tetragonal Ti3Fe4Ga (P4/mmm) was studied in PBEsol, where its polycrystalline shear modulus in the Voigt-Reuss-Hill approximation equals 102.3 GPa, its Young's modulus (Voigt–Reuss–Hill average) equals 264.0 GPa, its C11 equals 385.0 GPa, its C12 equals 125.3 GPa, its C13 equals 119.8 GPa and its C33 equals 390.5 GPa.